Calculated properties

## Pb2AlTaO6 (P4/mmm)
PBE results
remark: doubtful: it includes the strain energy of another functional's geometry
formation energy per atom: -2.17 eV/atom

## MoTi2Se6 (C2/m)
SCAN results
remark: doubtful: it includes the strain energy of another functional's geometry
formation energy per atom: -0.95 eV/atom

## ordered GaTe0.5S0.5 (Ima2), -1.5% isotropic strain within the (001) plane
PET-OMat-S (machine-learned potential) results
E_strain: 1.565 meV per atom
⟨σ∥⟩ (tension positive): -0.572 GPa

## Hf2Ti5N7 (Immm), -3.6% biaxial strain in the (001) plane, other dimensions held
PBEsol results
calculated band gap Eg: 0.00 eV

## wurtzite SiGe (P63mc)
r2SCAN results
second-order elastic constant C33: 209.2 GPa
second-order elastic constant C44: 50.85 GPa
Poisson's ratio (Hill): 0.203
empirically estimated Vickers hardness: 9.516 GPa
isotropic aggregate VP: 6.559 km s⁻¹
transverse wave speed cT in a polycrystalline solid: 4.006 km s⁻¹

## ordered Ga0.75Al0.25N (P3m1), +0.8% axial strain in the [0001] direction
GW (G0W0 from PBEsol) results
calculated band gap Eg: 3.53 eV
observed: Ga0.75Al0.25N (alloy): optical gap = 4.2 eV (film, nanostructure, 10 K, approximate absorption edge, waveguide layer in GaN quantum dot heterostructure, photoluminescence excitation)

## CrVO3 (R3c), +1.5% shear strain between [1-100] and [11-20]
PET-OMat-S (machine-learned potential) results
E_strain: 0.537 meV per atom
σ_shear: 1.162 GPa

## Ba2ZrSnO6 (P4/mmm), +3% isotropic strain within the (100) plane
PBEsol results
remark: without LO-TO splitting
ω_max(Γ): 624 cm^-1